Computed values

With HSE06, we obtain for AuGaO2 in P6_3/mmc a calculated band gap E_g of 1.05 eV.
With r2SCAN, we obtain for HfTi5C5 in C2/m a mean atomic volume of 11.6 A^3/atom.
With r2SCAN, we obtain for the (111) surface of Co5Al4Si in P4/mmm a surface energy per unit area of 2.33 J/m^2.
Calculations on the (100) surface of Ti4MoCo in Amm2 with r2SCAN yield a surface energy per unit area of 2.14 J/m^2.